Simulation summary

Calculations on Cs2MgSn3Se8 (P212121, no. 19) with HSE06, corrected for spin-orbit coupling (remark: it relaxed far from the starting structure) yield a formation energy from the elements of -0.85 eV per atom.